First-principles data

compound; space group; system; method; remark; result
IrAl; Pm-3m, No. 221; vacancy-mediated Bi diffusion, Ir-site substitutional–vacancy pair, vacancy also on the Ir site; PBEsol on r2SCAN geometries; "not checked against measurements; an upper bound; activation energies built on it missed their lab check"; "3D migration barrier 4.07 eV; maximum saddle-point energy of the dopant-moving jumps, with the lowest dopant–vacancy pair as zero 1.39 eV"
Ni₂Al₃; P-3m1, No. 164; vacancy-mediated Cr diffusion, Ni-site substitutional–vacancy pair, vacancy also on the Ni site; RPBE on r2SCAN geometries; "not checked against measurements; an upper bound; activation energies built on it missed their lab check"; "barrier to migration parallel to the (001) plane 2.30 eV; upper bound on the 3D migration barrier 2.38 eV; maximum saddle-point energy of the dopant-moving jumps, with the lowest dopant–vacancy pair as zero 2.03 eV"
Ru₂Al₃; I4/mmm, No. 139; vacancy-mediated W diffusion, Al-site substitutional–vacancy pair, vacancy also on the Al site; PBEsol on r2SCAN geometries; "not checked against measurements; activation energies built on it missed their lab check"; "barrier to migration parallel to the (001) plane 1.56 eV; upper bound on the 3D migration barrier 3.81 eV; maximum saddle-point energy of the dopant-moving jumps, with the lowest dopant–vacancy pair as zero 1.56 eV"
BN; F-43m; Ag migration by the interstitial mechanism, path: the lowest for long-range travel, charge 0; DFT-PBEsol; not checked against measurements; "diffusion energy barrier 2.75 eV; activation volume for migration (positive when the barrier increases with pressure) 0.2 Å^3; rate of change of the diffusion barrier with equibiaxial tensile strain in the (001) plane, lowest value over orientations -32 meV/%; strain derivative of the migration barrier for biaxial strain in the (001) plane (tensile positive), maximum over orientations 22 meV/%; minimum strain derivative of the migration barrier over orientations, uniaxial stress along [110] (tensile strain positive) -292 meV/%; largest (most positive) strain coefficient of the migration energy among orientations, under uniaxial tension along [110] 259 meV/%"
OsAl; Pm-3m, No. 221; vacancy-mediated W diffusion, Al-site substitutional–vacancy pair, vacancy also on the Al site; DFT-r2SCAN; "not checked against measurements; activation energies built on it missed their lab check"; "3D migration barrier 5.72 eV; maximum saddle-point energy of the dopant-moving jumps, with the lowest dopant–vacancy pair as zero 5.72 eV"
diffusion of the pair of substitutional Si and a vacancy on Al sites along the (112)[1-10] symmetric tilt grain boundary in θ-CuAl2; -; -; DFT-PBEsol; "not checked against measurements; the defect's lowest form includes an antisite, and might come apart; a lower path may exist"; "E_m along [1-10] 1.51 eV; E_m along [11-1] 1.40 eV; minimum migration barrier over directions, relative to the bulk value 0.62 eV; migration barrier in the easiest direction minus the bulk's, plus the segregation energy -0.66 eV"
ZrSi2; Cmcm; Ti migration by the vacancy mechanism, on Zr's site, paired with a vacancy of Zr, axes c < a < b; RPBE on r2SCAN geometries; "not checked against measurements; activation energies built on it missed their lab check"; "barrier to migration parallel to the (010) plane 4.71 eV; upper bound on the 3D migration barrier 5.51 eV; maximum saddle-point energy of the dopant-moving jumps, with the lowest dopant–vacancy pair as zero 4.71 eV"
RuAl; Pm-3m; Cr migration by the vacancy mechanism, on Ru's site, paired with a vacancy of Ru; optB86b-vdW on r2SCAN geometries; "not checked against measurements; an upper bound; activation energies built on it missed their lab check"; "3D migration barrier 2.14 eV; maximum saddle-point energy of the dopant-moving jumps, with the lowest dopant–vacancy pair as zero 1.99 eV"
TiTaN₂; I4₁/amd, No. 141; Re diffusing interstitially, atomically ordered alloy; PBEsol on r2SCAN geometries; not checked against measurements; "E_m along [100] 1.16 eV; 3D migration barrier 1.23 eV; dissolution energy of Re at the rate-limiting saddle point (reference: bulk rhenium) 10.66 eV"
diffusion of the interstitial F in bulk C11b MoSi2; -; -; DFT-PBEsol; not checked against measurements; energy barrier for migration 0.24 eV
Zr; P6₃/mmc, No. 194; Zn diffusing interstitially; optB86b-vdW on r2SCAN geometries; "not checked against measurements; a lower path may be missing; activation energies built on it missed their lab check"; 3D migration barrier 0.23 eV
V₂N; P-31m, No. 162; In diffusing interstitially; RPBE on r2SCAN geometries; not checked against measurements; "barrier to migration parallel to the (001) plane 2.20 eV; upper bound on the 3D migration barrier 2.97 eV; dissolution energy of In at the rate-limiting saddle point (reference: bulk indium) 9.70 eV"
diffusion of the interstitial N along the coincidence interface of tetragonal MoSi2(110) with β-Si3N4(0001); -; 3:1 lattice match, 29.9° rotation, strains of 3.1% and 2.8% in Si₃N₄; DFT-PBEsol; "the same calculation in r2SCAN missed its lab check; an idealized interface"; "E_m along [-111] 2.25 eV; migration barrier in the plane, perpendicular to [-111] 2.25 eV; minimum migration barrier over directions, relative to the bulk value 1.31 eV; migration barrier in the easiest direction minus the bulk's, plus the segregation energy -2.61 eV"
diffusion of the pair of substitutional B and a vacancy on Si sites along the (103)[010] symmetric tilt grain boundary in C11b WSi2; -; -; DFT-r2SCAN; not checked against measurements; "E_m along [010] 1.62 eV; E_m along [-301] 2.53 eV; minimum migration barrier over directions, relative to the bulk value 0.92 eV; migration barrier in the easiest direction minus the bulk's, plus the segregation energy -1.11 eV"
TiAlN₂; I4₁/amd, No. 141; Os diffusing interstitially, atomically ordered alloy; optB86b-vdW on r2SCAN geometries; not checked against measurements; "E_m along [100] 1.91 eV; 3D migration barrier 1.99 eV; dissolution energy of Os at the rate-limiting saddle point (reference: bulk osmium) 12.09 eV"
IrO₂; P4₂/mnm, No. 136; Ga diffusing interstitially; PBEsol on r2SCAN geometries; not checked against measurements; "E_m along [001] 0.28 eV; 3D migration barrier 1.72 eV; dissolution energy of Ga at the rate-limiting saddle point (reference: bulk gallium) 2.73 eV"
PtAl₂; Fm-3m, No. 225; vacancy-mediated K diffusion, Al-site substitutional–vacancy pair, vacancy also on the Al site; optB86b-vdW on r2SCAN geometries; "not checked against measurements; activation energies built on it missed their lab check"; 3D migration barrier 1.55 eV
diffusion of the interstitial B in bulk CsCl-type NiAl; -; -; DFT-PBEsol; not checked against measurements; energy barrier for migration 0.15 eV
VN; P-6m2, No. 187; Ni diffusing interstitially; DFT-r2SCAN; not checked against measurements; "E_m along [001] 2.88 eV; 3D migration barrier 3.04 eV; dissolution energy of Ni at the rate-limiting saddle point (reference: bulk nickel) 10.32 eV"
RuSi; Pm-3m, No. 221; Mo diffusing interstitially; PBEsol on r2SCAN geometries; "not checked against measurements; a lower path may be missing"; "3D migration barrier 1.27 eV; dissolution energy of Mo at the rate-limiting saddle point (reference: bulk molybdenum) 9.06 eV; E_m for the direct interstitial mechanism, solute never residing on a host site 0.44 eV"
cubic Y₂O₃; -; Fe–vacancy pair moving on the Y sublattice, path: the lowest for long-range travel, charge -3; DFT-HSE06; not checked against measurements; diffusion energy barrier 2.34 eV
the Nb vacancy on Nb/Si-terminated C40 NbSi2(11-20); -; ideal cut, lowest-energy termination; DFT-r2SCAN; "this method missed its lab check on pure metals' adatoms; a lower path may exist; may not be converged with the cell's size; this ideal face wouldn't be stable in equilibrium"; "migration barrier parallel to [001] 3.60 eV; E_f + E_m, diffusion ∥ [001], stoichiometric, 300 °C 3.92 eV; migration barrier across [001] 2.14 eV; activation energy for diffusion perpendicular to [001] (formation + migration), stoichiometric crystal at 300 °C 2.46 eV"
ZrB₂; P6/mmm, No. 191; vacancy-mediated Li diffusion, Zr-site substitutional–vacancy pair, vacancy also on the Zr site; DFT-r2SCAN; "not checked against measurements; a lower, disordered structure isn't counted; activation energies built on it missed their lab check"; "barrier to migration parallel to the (001) plane 4.41 eV; upper bound on the 3D migration barrier 8.09 eV; maximum saddle-point energy of the dopant-moving jumps, with the lowest dopant–vacancy pair as zero 1.30 eV"
InP; -; Hf–vacancy pair moving on the In sublattice, path: the lowest for long-range travel, charge -2; DFT-HSE06; -; diffusion energy barrier 1.65 eV
RhSi; Pnma, No. 62; vacancy-mediated Nb diffusion, Rh sublattice, paired with V_Rh, lattice parameters b < a < c; optB86b-vdW on r2SCAN geometries; "not checked against measurements; an upper bound; activation energies built on it missed their lab check"; "E_m along [010] 2.66 eV; upper bound on the 3D migration barrier 2.92 eV; maximum saddle-point energy of the dopant-moving jumps, with the lowest dopant–vacancy pair as zero 1.77 eV"
Ti2AlN; P63/mmc; Ir migration by the interstitial mechanism; RPBE on r2SCAN geometries; not checked against measurements; "barrier to migration parallel to the (001) plane 0.28 eV; upper bound on the 3D migration barrier 8.56 eV; dissolution energy of Ir at the rate-limiting saddle point (reference: bulk iridium) 1.04 eV"
HfC; Fm-3m; Ti migration by the interstitial mechanism; RPBE on r2SCAN geometries; not checked against measurements; "3D migration barrier 1.73 eV; dissolution energy of Ti at the rate-limiting saddle point (reference: bulk titanium) 8.77 eV"
TiSi; Pnma, No. 62; vacancy-mediated Ag diffusion, replacing silicon, paired with a silicon vacancy, with b < c < a; PBEsol on r2SCAN geometries; "not checked against measurements; an upper bound; activation energies built on it missed their lab check"; "E_m along [100] 2.89 eV; upper bound on the 3D migration barrier 2.97 eV; maximum saddle-point energy of the dopant-moving jumps, with the lowest dopant–vacancy pair as zero 2.48 eV"
TaN; P-62m, No. 189; Sn diffusing interstitially; optB86b-vdW on r2SCAN geometries; not checked against measurements; "E_m along [001] 3.17 eV; upper bound on the 3D migration barrier 3.94 eV"
Au; Fm-3m, No. 225; vacancy-mediated Li diffusion, Au-site substitutional–vacancy pair, vacancy also on the Au site; PBEsol on r2SCAN geometries; not checked against measurements; "3D migration barrier 0.71 eV; maximum saddle-point energy of the dopant-moving jumps, with the lowest dopant–vacancy pair as zero 0.41 eV; vacancy–solute binding energy, positive for attraction -0.02 eV"
HfSiO₄; I4₁/amd, No. 141; S–vacancy pair moving on the O sublattice, path: the lowest for long-range travel, charge 0; DD-r2SCAN; not checked against measurements; "diffusion energy barrier 4.36 eV; activation volume for migration (positive when the barrier increases with pressure) 3.5 Å^3; biaxial strain sensitivity of the activation energy for migration, (001) plane, tension positive -162 meV/%; minimum strain derivative of the migration barrier over orientations, uniaxial stress along [100] (tensile strain positive) -267 meV/%; largest (most positive) strain coefficient of the migration energy among orientations, under uniaxial tension along [100] 114 meV/%"
Re; P6₃/mmc, No. 194; vacancy-mediated Cd diffusion, Re-site substitutional–vacancy pair, vacancy also on the Re site; PBEsol on r2SCAN geometries; not checked against measurements; "barrier to migration parallel to the (001) plane 1.88 eV; upper bound on the 3D migration barrier 2.04 eV; maximum saddle-point energy of the dopant-moving jumps, with the lowest dopant–vacancy pair as zero 1.23 eV; vacancy–solute binding energy, positive for attraction 0.39 eV"